{"compound": "orthorhombic ordered In0.25Ga0.75Sb0.5As0.5", "space_group": "Pmm2, #25", "method": "PBEsol", "bulk modulus [GPa]": 56}
{"compound": "rhombohedral H6O2ICl", "space_group": "R3m, #160", "method": "LDA", "remark": "doubtful: it relaxed to a cell whose proportions differ from the given one's by over 8%", "bulk modulus [GPa]": 17}
{"compound": "monoclinic KSbSe2", "space_group": "C2/c, #15", "method": "PBEsol", "bulk modulus [GPa]": 16}
{"compound": "NbMoNi4Si6", "space_group": "Pm", "method": "PBEsol", "remark": "doubtful: it relaxed to a cell whose proportions differ from the given one's by over 8%", "bulk modulus [GPa]": 179}
{"compound": "orthorhombic ordered Cd0.25Hg0.5Zn0.25S0.25Te0.75", "space_group": "Amm2, #38", "method": "PET-OMat-S (machine-learned potential)", "bulk modulus [GPa]": 38}
{"compound": "orthorhombic CaScZn4", "space_group": "Pmmm, #47", "method": "PET-MAD-S 1.6 (machine-learned potential)", "bulk modulus [GPa]": 60}
{"compound": "tetragonal B5N4Sb", "space_group": "I-4, #82", "method": "PBEsol", "bulk modulus [GPa]": 245}
{"compound": "Ti3Zn", "space_group": "P63/mmc", "method": "PBEsol", "bulk modulus [GPa]": 120}
{"compound": "tetragonal CuIn2SbSe2", "space_group": "I-4m2, #119", "method": "PET-OMat-S+D3(BJ) (machine-learned potential)", "bulk modulus [GPa]": 51}
{"compound": "monoclinic Ag2La2ON3", "space_group": "Pm, #6", "method": "PBEsol", "bulk modulus [GPa]": 108}
{"compound": "tetragonal VIr2Rh", "space_group": "P4/mmm, #123", "method": "HSE06", "bulk modulus [GPa]": 345}
{"compound": "orthorhombic K2AuBrCl3", "space_group": "Amm2, #38", "method": "PBEsol", "bulk modulus [GPa]": 13}
{"compound": "rhombohedral ordered Mg0.5Zn0.5Se", "space_group": "R3m, #160", "method": "GAM", "bulk modulus [GPa]": 44}
{"compound": "orthorhombic Sr2NiO3", "space_group": "Immm, #71", "method": "PBEsol", "bulk modulus [GPa]": 115}
{"compound": "Ca4RuIrRh2N4", "space_group": "Fmmm", "method": "PBEsol", "bulk modulus [GPa]": 120}
{"compound": "rhombohedral Ti3Mo2", "space_group": "R-3m, #166", "method": "SevenNet-0 (machine-learned potential)", "bulk modulus [GPa]": 173}
{"compound": "tetragonal La3AuGa2", "space_group": "P4/mmm, #123", "method": "HSE06", "bulk modulus [GPa]": 57}
{"compound": "monoclinic Cs2AlVTe4", "space_group": "C2, #5", "method": "PBEsol", "bulk modulus [GPa]": 12}
{"compound": "cubic BaAu3Si", "space_group": "Pm-3m, #221", "method": "PET-MAD-S 1.6 (machine-learned potential)", "bulk modulus [GPa]": 61}
{"compound": "K2MgZrS4", "space_group": "P2/m", "method": "Hartree-Fock", "bulk modulus [GPa]": 47}
{"compound": "SrScCuTe3", "space_group": "P21/m", "method": "PBEsol", "bulk modulus [GPa]": 42}
{"compound": "TaNb5N6", "space_group": "P-62m", "method": "PBEsol", "bulk modulus [GPa]": 345}
{"compound": "tetragonal Pd6Au2CdAg3", "space_group": "I4mm, #107", "method": "PBEsol", "bulk modulus [GPa]": 163}
{"compound": "CaZnAsCl", "space_group": "R-3m", "method": "PET-OMAD-S+D3(BJ) (machine-learned potential)", "bulk modulus [GPa]": 43}